Crystal, Space group, System, Functional, Remark, Result
Ba2MgTeO6, Fm-3m, -, DFT (PBEsol), -, shear modulus (VRH average) 79.94 GPa; aggregate Young's modulus Y (VRH) 197.8 GPa; isotropic Poisson ratio (VRH) 0.237; longitudinal wave speed c_L in a polycrystal 5.962 km s⁻¹; v_t (polycrystal) 3.500 km s⁻¹
monoclinic La₂AgSn₃ intermetallic, Cm, -, r2SCAN meta-GGA, -, electronic DOS in a window of about ±0.2 eV centered on the Fermi energy 0.540 states/eV per atom; free-carrier plasma energy averaged over all directions 2.515 eV; orientationally averaged ρλ figure of merit 31.89 10⁻¹⁶ Ω m²
GaAlP2, R3m, -, WC, -, V/N 20.6 A^3/atom
trigonal hafnium zirconium titanium sulfide HfZrTiS₆, P3m1, uniaxial strain ∥ [112̄0]: -0.75%, HSE06+D3(BJ), -, theoretical bandgap energy 0.90 eV
trigonal zirconium titanium niobium nitride Zr₄TiNbN₆, P3m1, -, DFT (PBEsol), without LO-TO splitting, highest phonon wavenumber at q = 0 (without LO–TO splitting) 543 cm⁻¹
trigonal titanium chromium selenide TiCrSe₂, P3̄1m, -, DFT-LDA, -, electronic DOS in a window of about ±0.4 eV centered on the Fermi energy 0.840 states/eV per atom; spin polarization near E_F 7.21 %; max. atomic spin moment m_s 1.985 μB
B3 BeS, -, biaxially strained by -1.5% in the (001) plane, r2SCAN meta-GGA, -, V/N 14.2 A^3/atom
Sr3PdAs4, Immm, +1.2% biaxial strain in the (001) plane, r2SCAN meta-GGA, -, softest optical mode frequency at q = 0 (negative if unstable) 49.16 cm⁻¹
WAlB4, P6/mmm, -, rVV10, -, electronic DOS in a window of about ±0.2 eV centered on the Fermi energy 0.350 states/eV per atom
monoclinic magnesium cadmium mercury sulfide Mg₃CdHg₂S₆, C2/m, -, DFT (PBEsol), -, ΔE_f -0.78 eV atom⁻¹
monoclinic AsSeI, P2₁/m, -, DFT-LDA, -, shear modulus (VRH average) 10.95 GPa; aggregate Young's modulus Y (VRH) 28.44 GPa; isotropic Poisson ratio (VRH) 0.299
HgMg3O4, P-4m2, -, r2SCAN-L, -, V/N 13.2 A^3/atom
Cs4KCuO2Se, P4/mmm, -, MACE-MPA-0+D3(BJ) (machine-learned potential), -, single-crystal elastic constant C44 7.37 GPa; isotropic Poisson ratio (VRH) 0.309; longitudinal wave speed c_L in a polycrystal 3.073 km s⁻¹; v_t (polycrystal) 1.615 km s⁻¹; Debye temperature Θ_D from the average sound velocity 166.1 K
tetragonal SnGe₄C, I4̄m2, -, PET-OMAD-S (machine-learned potential), doubtful: the cell is unstable against strain in DFT, K_0 79 GPa
cubic titanium ruthenium rhodium germanide TiRuRhGe, F4̄3m, -, MACE-MPA-0 (machine-learned potential), doubtful: the cell is unstable against strain in DFT, shear modulus (VRH average) 49.42 GPa; aggregate Young's modulus Y (VRH) 138.4 GPa; single-crystal elastic constant C11 254.1 GPa; single-crystal elastic constant C12 217.8 GPa; single-crystal elastic constant C44 93.95 GPa; isotropic Poisson ratio (VRH) 0.400
orthorhombic iron tantalum oxide FeTaO₄, F222, -, r2SCAN meta-GGA, -, ΔE_f -2.49 eV atom⁻¹
rhombohedral Ga₄AlP₂As₃, R3m, -, DFT (PBEsol), doubtful, mean clamped-ion dielectric constant 11.67; orientationally averaged refractive index in the long-wavelength limit 3.416
rhombohedral ordered InAs₀.₈Sb₀.₂, R3m, -, MACE-MPA-0 (machine-learned potential), -, V/N 31.0 A^3/atom
B27 TiSi, -, biaxially strained by +1.6% in the (100) plane, PBEsol+DMFT, -, max. long-lived d moment (PM state) 0.000 μB; largest unscreened (instantaneous) d-shell local moment 1.638 μB; quasi-particle mass in units of the bare band mass 1.140
rhombohedral cesium rubidium silver antimonide Cs₃Rb₂AgSb₂, R3̄m, -, rev-vdW-DF2, -, electron effective mass 0.17 m₀
tetragonal Ca₂SiTe₄, I4̄2m, -, rev-vdW-DF2, -, theoretical direct band gap 1.405 eV
orthorhombic cesium palladium platinum selenide Cs₂Pd₂PtSe₄, Fmmm, biaxially strained by -0.75% in the (010) plane, DFT (PBEsol), without LO-TO splitting, highest phonon wavenumber at q = 0 (without LO–TO splitting) 251 cm⁻¹
tetragonal CaZrIr₂Al intermetallic, I4̄m2, -, r2SCAN+D3(BJ), -, ρλ product along [001] 15.16 10⁻¹⁶ Ω m²
trigonal HfNbSe₂Te₂, P3̄m1, lattice fixed to that of HfTiSe₂Te₂, rVV10, -, softest optical mode frequency at q = 0 (negative if unstable) 28.39 cm⁻¹
hexagonal zirconium platinum antimonide Zr₆PtSb₂, P6̄2m, biaxially strained by +3.6% in the (112̄0) plane, HSE06 hybrid DFT, -, V/N 22.7 A^3/atom
tetragonal TiPd₂Zn intermetallic, I4/mmm, -, PET-OMat-S (machine-learned potential), -, V/N 14.9 A^3/atom
tetragonal AgCuZnGeTe₄, I4̄, biaxially strained by +0.75% in the (001) plane, r2SCAN meta-GGA, -, softest optical mode frequency at q = 0 (negative if unstable) 42.20 cm⁻¹
orthorhombic scandium gallium aluminum nitride ScGa₂AlN₄, Cmmm, -, PET-MAD-S 1.6 (machine-learned potential), -, K_0 244 GPa
Mg2Cd3ZnTe6, P-4m2, -, DFT (PBEsol), -, hole effective mass (harmonic mean over directions) 0.249 m₀; shear modulus (VRH average) 14.17 GPa; aggregate Young's modulus Y (VRH) 38.09 GPa; single-crystal elastic constant C11 63.86 GPa; single-crystal elastic constant C12 23.45 GPa
Ti2ZnAl, P4/mmm, -, DFT (PBEsol), -, K_0 121 GPa
monoclinic Sb₃GaS₄Te₂, Cm, -, DFT-LDA, -, electronic DOS in a window of about ±0.2 eV centered on the Fermi energy 0.251 states/eV per atom
tetragonal LaMgAsO, P4/nmm, -, HSE06 hybrid DFT, -, softest optical mode frequency at q = 0 (negative if unstable) 54.36 cm⁻¹